Simulation summary

With DFT-r2SCAN, we obtain for Sc5In2Pb2 intermetallic [Cmce, orthorhombic] a mean specific surface energy of the Wulff polyhedron of 1.08 J m⁻², a Wulff area ratio A_{hkl}/A_total for the dominant form of 25 %, a flatness of the crystal's equilibrium form of 1.06, an elongation of the Wulff shape of 1.03, a Wulff crystal sphericity of 0.96 and an E_form (5 nm NP) of -0.318 eV per atom.
Calculations on wolframite-type InNbO4 (face: (1 0 0)) with r2SCAN+rVV10 yield a mean specific surface energy of the Wulff polyhedron of 1.311 J m⁻², a Wulff area ratio A_{hkl}/A_total for the dominant form of 34 %, a flatness of the crystal's equilibrium form of 1.15, an elongation of the Wulff shape of 1.24, a Wulff crystal sphericity of 0.92 and an E_form (5 nm NP) of -2.435 eV per atom.
Calculations on the gadolinium bismuth sulfide GdBiS3 [Pnma, orthorhombic] with DFT-r2SCAN (remark: with most of the surface rearranged) yield a mean specific surface energy of the Wulff polyhedron of 0.38 J m⁻², a Wulff area ratio A_{hkl}/A_total for the dominant form of 52 %, a flatness of the crystal's equilibrium form of 1.06, an elongation of the Wulff shape of 1.65, a Wulff crystal sphericity of 0.86 and an E_form (5 nm NP) of -1.274 eV per atom.
Calculations on the lanthanum bismuth telluride La2BiTe [R-3m, rhombohedral] with DFT-r2SCAN yield a mean specific surface energy of the Wulff polyhedron of 0.49 J m⁻², a Wulff area ratio A_{hkl}/A_total for the dominant form of 100 %, a flatness of the crystal's equilibrium form of 1.01, an elongation of the Wulff shape of 1, a Wulff crystal sphericity of 0.81 and an E_form (5 nm NP) of -1.432 eV per atom.
With DFT-r2SCAN, we obtain for TiV3 [Cmmm] a mean specific surface energy of the Wulff polyhedron of 2.161 J m⁻², a flatness of the crystal's equilibrium form of 1.05, an elongation of the Wulff shape of 1.05 and an E_form (5 nm NP) of 0.311 eV per atom.
Calculations on FeCo6Ga3 intermetallic [R3m, rhombohedral] with DFT-r2SCAN yield a mean specific surface energy of the Wulff polyhedron of 2.04 J m⁻², a flatness of the crystal's equilibrium form of 1.09, an elongation of the Wulff shape of 1, a Wulff crystal sphericity of 0.94 and an E_form (5 nm NP) of 0.012 eV per atom.
With DFT-r2SCAN, we obtain for TaPt6Zn [P4/mmm] a mean specific surface energy of the Wulff polyhedron of 2.10 J m⁻², a Wulff area ratio A_{hkl}/A_total for the dominant form of 46 %, a flatness of the crystal's equilibrium form of 1, an elongation of the Wulff shape of 1.05 and an E_form (5 nm NP) of -0.397 eV per atom.
Calculations on LiSc2O3 [Immm] with DFT-r2SCAN yield a mean specific surface energy of the Wulff polyhedron of 1.15 J m⁻², a flatness of the crystal's equilibrium form of 1.085, an elongation of the Wulff shape of 1.05, a Wulff crystal sphericity of 0.88 and an E_form (5 nm NP) of -3.099 eV per atom.
Calculations on Zr4CN3 [Cmmm] with DFT-r2SCAN yield a mean specific surface energy of the Wulff polyhedron of 1.63 J m⁻², a flatness of the crystal's equilibrium form of 1.007, an elongation of the Wulff shape of 1, a Wulff crystal sphericity of 0.81 and an E_form (5 nm NP) of -1.556 eV per atom.
With r2SCAN+rVV10, we obtain for Fe4AlGe [P3m1] a mean specific surface energy of the Wulff polyhedron of 1.845 J m⁻², a Wulff area ratio A_{hkl}/A_total for the dominant form of 40 %, a flatness of the crystal's equilibrium form of 1, an elongation of the Wulff shape of 1.02, a Wulff crystal sphericity of 0.95 and an E_form (5 nm NP) of 0.119 eV per atom.
Calculations on Cu2PSe3 [Pnnm] with r2SCAN+rVV10 yield a mean specific surface energy of the Wulff polyhedron of 0.29 J m⁻², a Wulff area ratio A_{hkl}/A_total for the dominant form of 69 %, a flatness of the crystal's equilibrium form of 1.37, an elongation of the Wulff shape of 1.92, a Wulff crystal sphericity of 0.81 and an E_form (5 nm NP) of -0.112 eV per atom.
Calculations on La3Cu2In3 intermetallic [Cmcm, orthorhombic] with r2SCAN+rVV10 yield a mean specific surface energy of the Wulff polyhedron of 1.03 J m⁻², a Wulff area ratio A_{hkl}/A_total for the dominant form of 26 %, a flatness of the crystal's equilibrium form of 1.15, an elongation of the Wulff shape of 1.09, a Wulff crystal sphericity of 0.94 and an E_form (5 nm NP) of -0.252 eV per atom.
With DFT-PBEsol, we obtain for the zirconium telluride ZrTe [P-6m2, hexagonal] (remark: with most of the surface rearranged) a mean specific surface energy of the Wulff polyhedron of 1.197 J m⁻², a Wulff area ratio A_{hkl}/A_total for the dominant form of 60 %, a flatness of the crystal's equilibrium form of 1, an elongation of the Wulff shape of 1.29, a Wulff crystal sphericity of 0.96 and an E_form (5 nm NP) of -0.778 eV per atom.
Calculations on Cu2GeTeS2 [Cc, monoclinic] with r2SCAN+rVV10 yield a mean specific surface energy of the Wulff polyhedron of 0.48 J m⁻², a Wulff area ratio A_{hkl}/A_total for the dominant form of 24 %, a flatness of the crystal's equilibrium form of 1.084, an elongation of the Wulff shape of 1.04, a Wulff crystal sphericity of 0.93 and an E_form (5 nm NP) of -0.179 eV per atom.
With DFT-r2SCAN, we obtain for Cs3Pd2Hg7 intermetallic [I4/mmm, tetragonal] a mean specific surface energy of the Wulff polyhedron of 0.20 J m⁻², a Wulff area ratio A_{hkl}/A_total for the dominant form of 55 %, a flatness of the crystal's equilibrium form of 2.366, an elongation of the Wulff shape of 1 and an E_form (5 nm NP) of -0.227 eV per atom.
Calculations on YZrGa3 intermetallic [Cmcm, orthorhombic] with DFT-r2SCAN yield a mean specific surface energy of the Wulff polyhedron of 1.15 J m⁻², a Wulff area ratio A_{hkl}/A_total for the dominant form of 48 %, a flatness of the crystal's equilibrium form of 1.02, an elongation of the Wulff shape of 1, a Wulff crystal sphericity of 0.94 and an E_form (5 nm NP) of -0.368 eV per atom.
With DFT-r2SCAN, we obtain for the yttrium hafnium nitride Y4HfN5 [C2/m, monoclinic] a mean specific surface energy of the Wulff polyhedron of 1.227 J m⁻², a Wulff area ratio A_{hkl}/A_total for the dominant form of 67 %, a flatness of the crystal's equilibrium form of 1, an elongation of the Wulff shape of 1.02, a Wulff crystal sphericity of 0.81 and an E_form (5 nm NP) of -1.819 eV per atom.
Calculations on the lanthanum scandium oxide La3ScO6 [P21/c, monoclinic] with DFT-r2SCAN yield a mean specific surface energy of the Wulff polyhedron of 0.96 J m⁻², a Wulff area ratio A_{hkl}/A_total for the dominant form of 31 %, a flatness of the crystal's equilibrium form of 1.03, an elongation of the Wulff shape of 1.036, a Wulff crystal sphericity of 0.93 and an E_form (5 nm NP) of -3.552 eV per atom.
With r2SCAN+rVV10, we obtain for the titanium tantalum sulfide TiTa4S10 [C2/m, monoclinic] a mean specific surface energy of the Wulff polyhedron of 0.37 J m⁻², a Wulff area ratio A_{hkl}/A_total for the dominant form of 56 %, a flatness of the crystal's equilibrium form of 2.85, an elongation of the Wulff shape of 1.01, a Wulff crystal sphericity of 0.76 and an E_form (5 nm NP) of -1.189 eV per atom.
With r2SCAN+rVV10, we obtain for the yttrium zinc telluride Y4ZnTe3 [Cmcm, orthorhombic] a mean specific surface energy of the Wulff polyhedron of 0.58 J m⁻², a Wulff area ratio A_{hkl}/A_total for the dominant form of 51 %, a flatness of the crystal's equilibrium form of 1.99, an elongation of the Wulff shape of 1.01 and an E_form (5 nm NP) of -1.114 eV per atom.
With DFT-r2SCAN, we obtain for AlB2-type NbB2 a mean specific surface energy of the Wulff polyhedron of 1.807 J m⁻², a Wulff area ratio A_{hkl}/A_total for the dominant form of 100 %, a flatness of the crystal's equilibrium form of 1.04, an elongation of the Wulff shape of 1, a Wulff crystal sphericity of 0.88 and an E_form (5 nm NP) of -0.612 eV per atom.
Calculations on the platinum telluride PtTe2 [P-3m1, trigonal] with rev-vdW-DF2 yield a mean specific surface energy of the Wulff polyhedron of 0.51 J m⁻², a Wulff area ratio A_{hkl}/A_total for the dominant form of 37 %, a flatness of the crystal's equilibrium form of 2.36, an elongation of the Wulff shape of 1, a Wulff crystal sphericity of 0.81 and an E_form (5 nm NP) of -0.262 eV per atom.
Calculations on MgCdZn2Te4 [I-4] with r2SCAN+rVV10 yield a mean specific surface energy of the Wulff polyhedron of 0.42 J m⁻², a Wulff area ratio A_{hkl}/A_total for the dominant form of 67 %, a flatness of the crystal's equilibrium form of 1.01, an elongation of the Wulff shape of 1, a Wulff crystal sphericity of 0.90 and an E_form (5 nm NP) of -0.535 eV per atom.
Calculations on the copper selenide Cu27Se20 [P-4, tetragonal] with r2SCAN+rVV10 (remark: with most of the surface rearranged) yield a mean specific surface energy of the Wulff polyhedron of 0.49 J m⁻², a flatness of the crystal's equilibrium form of 1, an elongation of the Wulff shape of 1, a Wulff crystal sphericity of 0.91 and an E_form (5 nm NP) of -0.092 eV per atom.